Computed values

Q: What does SevenNet-0 (machine-learned potential) give for ordered PdGe0.25Si0.75 (space group R3, no. 146)?
A: The shear modulus (Hill average) is 12.43 GPa, the Young's modulus (Hill average) is 35.95 GPa, the elastic constant C11 is 123.3 GPa, the elastic constant C12 is 94.27 GPa, the elastic constant C13 is 104.5 GPa and the elastic constant C33 is 167.8 GPa.

Q: What does PET-OMat-S (machine-learned potential) give for VCo2Pb (space group Fm-3m, no. 225)?
A: The shear modulus (Hill average) is 33.80 GPa, the Young's modulus (Hill average) is 94.01 GPa, the elastic constant C11 is 163.3 GPa, the elastic constant C12 is 133.2 GPa, the elastic constant C44 is 57.69 GPa and the Poisson's ratio (Hill average) is 0.391.

Task: estimate the SevenNet-l3i5 (machine-learned potential) result for InBiF4 (space group Cmmm, no. 65).
Answer: shear modulus (Hill average) 6.47 GPa and Young's modulus (Hill average) 16.69 GPa

Q: What does PET-OMat-S+D3(BJ) (machine-learned potential) give for Mg2STe (space group P3m1)?
A: The shear modulus (Hill average) is 12.64 GPa, the Young's modulus (Hill average) is 34.66 GPa, the elastic constant C11 is 64.83 GPa, the elastic constant C12 is 39.66 GPa, the elastic constant C13 is 32.59 GPa and the elastic constant C33 is 65.03 GPa.

Q: What does PET-MAD-S 1.6 (machine-learned potential) give for IrSeTe (space group Pmn2_1, no. 31)?
A: The shear modulus (Hill average) is 46.10 GPa, the Young's modulus (Hill average) is 120.9 GPa, the Poisson's ratio (Hill average) is 0.311, the longitudinal speed of sound in a polycrystal is 4.092 km/s, the transverse speed of sound in a polycrystal is 2.142 km/s and the elastic Debye temperature is 254.7 K.

Task: estimate the PET-MAD-S 1.6 (machine-learned potential) result for LaN (space group Fm-3m, no. 225) (in the unit cell of LaO).
Answer: shear modulus (Hill average) 83.75 GPa, Young's modulus (Hill average) 214.9 GPa, elastic constant C11 317.1 GPa, elastic constant C12 89.16 GPa, elastic constant C44 68.02 GPa and Poisson's ratio (Hill average) 0.283

Task: estimate the MACE-MPA-0+D3(BJ) (machine-learned potential) result for ordered Ba0.5Sr0.5HfO3 (space group Fm-3m, no. 225).
Answer: shear modulus (Hill average) 102.2 GPa, Young's modulus (Hill average) 254.9 GPa, elastic constant C11 332.9 GPa, elastic constant C12 85.19 GPa, elastic constant C44 89.93 GPa and Poisson's ratio (Hill average) 0.247

Task: estimate the GFN1-xTB (tight binding) result for Ga3P2As (space group Imm2, no. 44).
Answer: shear modulus (Hill average) 35.00 GPa, Young's modulus (Hill average) 89.00 GPa, Poisson's ratio (Hill average) 0.272, Vickers hardness (empirical estimate) 5.285 GPa, longitudinal speed of sound in a polycrystal 5.169 km/s and transverse speed of sound in a polycrystal 2.895 km/s